Crystal, Symmetry, Case, Functional, Remark, Result
IGZO (InGaZnO4), P2/m, "O_i–Al_Zn complex, Ga and Zn ordered in rows, charge 0, spin 1/2, about C1 symmetry, nucleus: O with 1 Al at 1.79 Å, 1 Ga at 1.82 Å and 1 O at 2.05 Å, part of the defect and with the most spin", PBEsol on HSE06 geometries, this charge is never the stable one, isotropic ¹⁷O hyperfine coupling a -43.4 MHz; axial ¹⁷O hyperfine coupling b (A∥ = a + 2b) -76.8 MHz; quadrupole coupling eQVzz/h of ¹⁷O -7.24 MHz; net spin on the atom (in its Voronoi cell) 0.473 electrons
alpha-quartz SiO2, P3221, "B on Si's site next to interstitial Na, charge 0, C1 symmetry, local vibrational mode: the highest of 3, mostly of atoms other than the defect's B, in a phonon gap", RPBE at r²SCAN's lattice, "its lab check passed, but had no case like this", harmonic wavenumber 952 cm-1